First-principles data

Calculations on substitutional Ag on the Pd site (next to 2 As) in Pd₁₀CdGaAs₂ (Pmmm) (with 10% silver) with DFT-PBEsol (remark: doubtful: the average over energy may be far from the value at the Fermi level itself, and can even change the other way) yield a DOS within ~0.4 eV of EF of 0.222 states/eV per atom. Calculations on a neutral Mo-on-Te antisite (site 2 of 4) in W2TiMoTe8 (P-6m2) (36-atom cell) with r2SCAN+rVV10+SOC yield a DOS within ~0.4 eV of EF of 0.290 states/eV per atom. With v2-sregTM, we obtain for SrAuAl (Pnma) a DOS within ~0.4 eV of EF of 0.473 states/eV per atom. Calculations on Sn₂Ge₃ (Cm) with HISS yield a DOS within ~0.4 eV of EF of 0.030 states/eV per atom. Calculations on Ti substituting for Sb in Cu3SbS4 (Pmn21) (1 in 4) with DFT-HSE06 yield a DOS within ~0.4 eV of EF of 0.264 states/eV per atom. Calculations on Nb3Rh (Pm-3n) with MS0 yield a DOS within ~0.4 eV of EF of 0.829 states/eV per atom. With DFT-PBEsol, we obtain for IrInO₄ (P2₁/c) a DOS within ~0.4 eV of EF of 0.528 states/eV per atom. With DFT-PBEsol, we obtain for LiBa₃Ta₂O₉ (P-3m1) a DOS within ~0.4 eV of EF of 0.642 states/eV per atom. With DFT (LDA), we obtain for a neutral vacant Ti site in Ti₃Pd₄ (R-3) (supercell of 28 atoms) a DOS within ~0.4 eV of EF of 1.112 states/eV per atom. Calculations on a neutral Ag-on-Cu antisite (8-fold site) in AgCu2Al (P4mm) (32-atom cell) with HISS yield a DOS within ~0.4 eV of EF of 0.196 states/eV per atom. With DFT-HSE06, we obtain for a neutral Ni vacancy in TaNbCo5Ni (P4/mmm) (32-atom cell) a DOS within ~0.4 eV of EF of 0.390 states/eV per atom. With DFT-r2SCAN, we obtain for a neutral vacant N site (site 4 of 4) in Hf₂ZrNbN₄ (Pmm2) (supercell of 32 atoms) a DOS within ~0.4 eV of EF of 0.345 states/eV per atom.